Computed values

PBE predicts that Cd2SnCuO4 in P4mm has an enthalpy of formation of -0.81 eV atom⁻¹.
PBE gives AlIn₂P₂As in P3m1, No. 156 an enthalpy of formation of -0.31 eV atom⁻¹.